Formula  Case  Functional  Remark  Dissolution energy of N from NH3 with formation of H2O [eV per N]
vacuum-separated Hf0.5Zr0.5O2 (001) slab containing 6 cation layers and constructed from the monoclinic structure (space group P21/c)  Hf and Zr in alternate planes, 2×1 cell, bare, doped with 2 N for O and 1 O vacancy per 53 Å² cell, dopants in the outermost cation layer at the face with the lower vacuum level before doping  one-shot HSE06 on r2SCAN+rVV10 orbitals and geometries  not checked against measurements  2.314
free-standing (101) slab of tetragonal (P42/nmc) ZrO2 with 6 cation layers  indexed on a 3.6 × 3.6 × 5.2 Å cell, with 2 H2O taken up on each face, doped with 2 N for O and 1 O vacancy per 45 Å² cell, dopants in the outermost cation layer  LDA on r2SCAN+rVV10 geometries  not checked against measurements  1.244